DFT results

transition-state theory on rev-vdW-DF2//r²SCAN+rVV10 (no better than guessing on published processes) predicts that the initial uptake of (2,4-dimethylpentadienyl)(ethylcyclopentadienyl)ruthenium after the inhibitor 3-hexyne (100 Pa; a layer with a one-molecule gap in each cell wherever it stays) on bare TiN(100) vs. a-SiO2, σ(OH) = 4.1 nm⁻² (precursor pressure at the surface 10 Pa) (remark: this method missed its lab check on sticking probabilities; first steps on ideal surfaces, not a film's selectivity; one patch of a glass that a learned potential made; the limits are for a further step that takes 1 s or no time; the slab has a lower form; this approach missed its lab check on selectivity; uptake on SiO2 is rough; uptake on TiN(100) may be too low) has a lower limit of log10 of the uptake rate on TiN(100) over that on SiO2 (150 °C) of -10.3, a lower limit of log10 of the uptake rate on TiN(100) over that on SiO2 (250 °C) of -2.9, a upper limit of log10 of the uptake rate on TiN(100) over that on SiO2 (150 °C) of 2.4 and a upper limit of log10 of the uptake rate on TiN(100) over that on SiO2 (250 °C) of 1.2.